Ir3Ni (I4/mmm), (100) surface, 7.5 Å film by optPBE-vdW -> work function 5.61 eV
Y₄SiSb₂ (I-42d, #122), substitutional Ti on the Y site, sublattice concentration 1/16 by PBEsol -> substitution energy 1.43 eV
Co₂Al₃ (I4/mmm, #139) by v2-sregTM -> theoretical band gap 0.00 eV
Y₅Co₂Pt (Fmmm, #69), substitutional Zn on the Co site, sublattice concentration 1/8 by BLYP -> density of states within about 0.4 eV of the Fermi level 1.016 states/eV per atom
(100) Rb₃O₄F surface (I4/mmm, #139), 10.1 Å slab by LDA (remark: doubtful: it includes the strain energy of another functional's geometry) -> surface energy 0.40 J/m2
RbNaMgCdBi2 (Pmm2) by SCAN -> theoretical band gap 0.00 eV
(10-10) MgYZn surface (P-62m, #189), 12.9 Å slab by PET-OMAD-S (machine-learned potential) -> surface energy 1.16 J/m2
Sr6SiSn2 (P-62m), (10-10) surface, 22.4 Å film by r2SCAN+D3(BJ)+SOC (remark: doubtful: it includes the strain energy of another functional's geometry) -> surface energy 0.73 J/m2
pyrite-type PtP2 (Pa-3), neutral Pt vacancy, 24-atom cell by r2SCAN -> mean outward shift of the defect site's first shell of neighbours -0.053 Å, largest shift of a host atom 0.057 Å
MgHg₂Zn₅S₈ (P3m1, #156), substitutional Sb on the Zn site (site 4 of 5), sublattice concentration 1/15 by WC (remark: doubtful: the moment doesn't fit the electron count, so bands are partly filled on this k-mesh) -> net spin moment of the cell 0.875 μB, largest spin moment on one atom 0.456 μB
NbNiSn (F-43m), (110) surface, 6.3 Å film by mBEEF -> theoretical band gap 0.00 eV
(010) Sc₆GeS₅ surface (C2/m, #12), 5.5 Å slab by HSE12s -> work function 2.63 eV
WPd3 (I4/mmm), Li substituting for Pd (site 2 of 2), 3.7% Li by PBEsol -> density of states within about 0.4 eV of the Fermi level 0.656 states/eV per atom
(100) La₂Ni₄P₃ surface (I-4m2, #119), 5.9 Å slab by r2SCAN+rVV10 -> work function 3.76 eV
(110) TiCoAl surface (Cmcm, #63), 10.9 Å slab by PBEsol -> density of states within about 0.2 eV of the Fermi level 0.924 states/eV per atom
(100) Fe₂Pd₃Ni surface (C2/m, #12), 3.9 Å slab by r2SCAN -> magnetic moment 1.52 μB/atom
Ru2CoAgAl4 (R-3m), neutral Ru-on-Ag antisite, 32-atom cell by HSEsol -> density of states within about 0.4 eV of the Fermi level 0.168 states/eV per atom
NiAu₄ (I4/m, #87) by WC -> theoretical band gap 0.00 eV
SrCa₅S₆ (C2/m, #12) by PBEsol -> bulk modulus 60 GPa
CrPtPd₆ (P4/mmm, #123), substitutional Au on the Pt site, sublattice concentration 1/4 by rev-vdW-DF2 (remark: doubtful) -> net spin moment of the cell 8.69 μB
BSe, sheet by HSE03 -> ionization potential 6.06 eV
CoNi₃Cu₂Al₆ (Amm2, #38) by SOGGA -> density of states within about 0.4 eV of the Fermi level 0.391 states/eV per atom
(11-20) Ti₄GaC₂As surface (P-6m2, #187), 6.2 Å slab by r2SCAN -> work function 3.57 eV
Sc4Ag2InAl (R-3m), neutral In-on-Ag antisite, 32-atom cell, from the pure elements by LDA (remark: doubtful: it includes the strain energy of another functional's geometry) -> formation energy -0.45 eV
(110) Nb₄N₅ surface (I4/m, #87), 14.5 Å slab by HSE06 -> work function 3.41 eV
(10-10) Y₃IrAu₂In₃ surface (P-62m, #189), 6.6 Å slab by LDA (VWN) (remark: doubtful: it includes the strain energy of another functional's geometry) -> surface energy 1.46 J/m2
Sc₆Fe₃Zn₃BC₂ (C2/m, #12) by r2SCAN -> volume 15.3 Å³/atom
ScIn₂GaN₄ (C2/m, #12) by PET-MAD-S 1.6 (machine-learned potential) -> volume 11.5 Å³/atom
ZrCoSi (Pnma, #62) by vdW-DF-cx -> density of states within about 0.4 eV of the Fermi level 0.710 states/eV per atom
BaSr4Ca (P4/mmm), (101) surface, 13.3 Å film by LDA -> density of states within about 0.2 eV of the Fermi level 1.401 states/eV per atom
(101) YCu₄Al₂ surface (I4/mmm, #139), 4.0 Å slab by HSE06 -> theoretical band gap 0.00 eV
(100) MnFe₈ surface (I4/mmm, #139), 8.4 Å slab by WC -> density of states within about 0.2 eV of the Fermi level 1.468 states/eV per atom, spin polarisation near the Fermi level -4.86 %, largest spin moment on one atom 2.762 μB